1. ordered Sn<sub>0.5</sub>Ge<sub>0.5</sub>S<sub>0.5</sub>Se<sub>0.5</sub> (P2<sub>1</sub>/m, no. 11), 2D sheet, 2 ML: rev-vdW-DF2 (remark: doubtful: the k-points may have missed a band edge, or a crossing of bands) conduction band minimum below the vacuum level 4.01 eV